| formula | symmetry | system | functional | remark | result | measured |
|---|---|---|---|---|---|---|
| Sc2AgGa3 | P3m1, no. 156 | - | PBEsol | - | bulk resistivity × MFP, basal plane 24.76 10⁻¹⁶ Ω m²; ρ0λ along c 57.35 10⁻¹⁶ Ω m²; polycrystalline Poisson's ratio ν (Hill average) 0.247; polycrystalline longitudinal sound velocity 5.105 km s⁻¹; transverse acoustic velocity vT in polycrystalline form 2.957 km s⁻¹; Debye temperature from elastic wave velocities 373.6 K | - |
| ordered Sr0.5Ca1.5Li | P4mm, no. 99 | - | OFR2 | - | E_f 0.01 eV atom⁻¹ | - |
| NbMoSi4 | C2/m, no. 12 | at a pressure of 6 GPa | HSE06 | without LO-TO splitting | ω_max(Γ) 428 cm^-1 | - |
| Ag2HgSnS4 | I-42m, no. 121 | - | LDA | - | calculated band gap 0.00 eV | Ag2HgSnS4 (wurtzite-stannite, Pmn21): band gap 1.32 eV |
| B3N2As | P3m1, no. 156 | at a pressure of 8 GPa | PBEsol | - | volume 7.9 A^3/atom | - |
| CaBiPO6 | P312, no. 149 | - | MACE-MPA-0 (machine-learned potential) | without LO-TO splitting | ω_max(Γ) 659 cm^-1 | - |
| AlBN2 | P-4m2, no. 115 | - | HSE06+BSE | - | BSE refractive index at 589 nm 2.219 | - |
| Ti3MoCuNi | I4/mmm | -1% biaxial strain in the (110) plane | EAM (force field) | - | volume 15.1 A^3/atom | - |
| CdPb2S3 | Immm, no. 71 | biaxially strained by +0.8% in the (001) plane | r²SCAN | without LO-TO splitting | ω_max(Γ) 234 cm^-1 | - |
| Lu2Se3 | R-3c, no. 167 | - | MACE-MPA-0+D3(BJ) (machine-learned potential) | - | E_f -1.88 eV atom⁻¹ | - |
| Na3AgF3Br | Pm-3m | - | HSE06 | - | polycrystalline Poisson's ratio ν (Hill average) 0.290; polycrystalline longitudinal sound velocity 3.989 km s⁻¹; transverse acoustic velocity vT in polycrystalline form 2.170 km s⁻¹; Debye temperature from elastic wave velocities 277.3 K | - |
| Pt2CuAl | P4/mmm | - | LDA | - | density of electronic states g(E) within roughly 0.2 eV on either side of the Fermi level 0.183 states/eV per atom; average Fermi velocity 6.264 10⁵ m/s | - |
| ScTaO4 | I-4m2 | -0.75% uniaxial strain along [001] | WC | - | calculated min. direct gap 3.018 eV | - |
| LiZnSbO4 | I-4, no. 82 | - | r2SCAN+rVV10 | - | me* 0.40 mₑ | - |
| SnCSi6 | Pmm2, no. 25 | - | r²SCAN | - | E_f 0.26 eV atom⁻¹ | - |
| Ta2Au | I4/mcm, no. 140 | - | HSE06 | - | density of electronic states g(E) within roughly 0.2 eV on either side of the Fermi level 0.497 states/eV per atom | - |